Calculated properties

Cl in bcc W at the Σ = 3 symmetric tilt boundary, GB plane (112), rotation axis [1-10] (solute concentration at the boundary of 1 atom/0.74 nm²) was studied in r2SCAN meta-GGA (remark: this method missed its lab check), where its ΔE_seg for the most stable segregation site, bulk W substitutional reference (negative = attractive) equals -0.87 eV.